Calculated properties

## dissociation of BH2N(C(CH3)(NCH3))(CH3)* into Me-amd* and BH2* on Ru(10-15), Me-amd: N,N'-dimethylacetamidinate
rev-vdW-DF2 results
B-N separation at the saddle point for the dissociating bond: 2.21 Å
magnitude of the imaginary vibrational wavenumber at the saddle point, slab kept rigid: 234 cm^-1
transition-state net Bader charge of the adsorbate: -0.48 e
ΔE_ZPE‡ for the forward reaction: -0.04 eV